Calculated properties

We ran r2SCAN on a nitrogen interstitial in La2Ga3 (Cmcm, No. 63) and found that its net cell magnetic moment change ΔM for one added N atom is 0.00 Bohr magnetons.
We ran r2SCAN on a nitrogen interstitial in Sc2ZrCo (Pnma, No. 62) and found that its net cell magnetic moment change ΔM for one added N atom is 0.00 Bohr magnetons.